lanthanum zirconate pyrochlore, -1% biaxial strain in the (001) plane by SCAN -> CBM effective mass 1.03 mₑ
As1 O6 Sb1 U1, free-standing 2D crystal by DFT (r2SCAN) (remark: doubtful) -> electron affinity χ 4.19 eV
NbW4 in I4/m by r2SCAN+D3(BJ)-ATM+SOC -> average DOS within approximately ±0.2 eV of the Fermi level 0.365 states/eV per atom
cubic Pd1 U1 Zn4 in No. 216 by mBEEF -> magnetic moment per atom 0.57 Bohr magnetons per atom
CrB-type manganese monoboride, +1.6% biaxial strain in the (010) plane, other dimensions held by HISS -> calculated VBM–CBM gap 0.00 eV; vs measured: unstrained MnB (Pnma): band gap = 0 eV (a metal, no gap)
trigonal Hf1 Sn1 Te6 Zr1 in No. 156 by rev-vdW-DF2 -> volume per atom 30.9 A^3/atom
monoclinic C8H12 in No. 15, at 6 GPa by rVV10 -> CBM effective mass 1.02 mₑ
tetragonal Mo1 Nb4 W5 in No. 123 by DFT (r2SCAN) -> average DOS within approximately ±0.2 eV of the Fermi level 0.494 states/eV per atom
trigonal Co2 Ni3 Ru1 in No. 156 by GAM -> calculated VBM–CBM gap 0.00 eV
tetragonal Ni9 Sb2 Zn1 in No. 123 by DFT (r2SCAN) -> magnetic moment per atom 0.08 Bohr magnetons per atom
tetragonal Se2 Zr3 in No. 139 by rVV10 -> ΔEf -1.01 eV per atom
triclinic Ga1 In1 S5 Te1 in No. 1 by DFT-PBEsol -> CBM effective mass 0.86 mₑ
cubic Al1 Mn1 Ru1 Zr1 in No. 216, +1.6% uniaxial strain along [001], other dimensions held by PET-OMat-S (machine-learned potential) -> strain energy Es 2.188 meV/atom, stress along the uniaxial loading direction (positive for tension) 2.836 GPa
orthorhombic Ag1 Ba1 Na1 Se2 in No. 67 by TM -> volume per atom 26.2 A^3/atom
tetragonal Fe3 Ni3 Pt2 in No. 115 by DFT (r2SCAN) -> volume per atom 12.5 A^3/atom
orthorhombic Ge1 Pu1 in No. 62 by MACE-MPA-0 (machine-learned potential) (remark: doubtful: it relaxed to a cell whose proportions differ from the given one's by over 8%) -> Debye temperature from elastic constants 169.6 K
tetragonal Co1 Mo1 Zr4 in No. 97, on the lattice of Zr4FeCo by DFT (r2SCAN) -> mean nearest-neighbor separation 2.716 Å, average Mo-site bond length (10 nearest neighbors) 2.740 Å
hexagonal Ga2 Pu1 in No. 191 by r2SCAN+SOC -> magnetic moment per atom 1.77 Bohr magnetons per atom
monoclinic Ag2 Cd1 Se2 Si1 Te2 in No. 6 by TM -> calculated VBM–CBM gap 0.36 eV
Co5Pd in P4/mmm by SevenNet-l3i5 (machine-learned potential) -> volume per atom 11.9 A^3/atom
tetragonal Al4 Co2 Ni1 Ru1 in No. 123 by SevenNet-0 (machine-learned potential) -> C44 79.31 GPa, polycrystalline Poisson's ratio ν (Hill average) 0.369, polycrystalline longitudinal sound velocity 6.344 km s⁻¹, transverse sound velocity vt of the polycrystalline aggregate 2.889 km s⁻¹, Debye temperature from elastic constants 420.2 K
Li3AuS2 in R32 by MACE-MPA-0 (machine-learned potential) -> C11 37.86 GPa, C12 24.87 GPa, C13 15.53 GPa, C33 27.57 GPa, C44 -3.18 GPa
tetragonal Cu1 Np1 O1 P1 in No. 129 by DFT (r2SCAN) -> magnetic moment per atom 0.77 Bohr magnetons per atom
cubic Ba2 Mn1 Nb1 O6 in No. 225, spins alternating (111) planes by DFT-PBEsol -> volume per atom 13.0 A^3/atom